{"formula": "Co6Hf2ZrSi6", "sg": "C2/m", "case": "neutral Co-on-Si antisite (site 1 of 3), 30-atom cell", "xc": "SG4", "N(E) within ~0.4 eV of EF [states/eV per atom]": 0.618}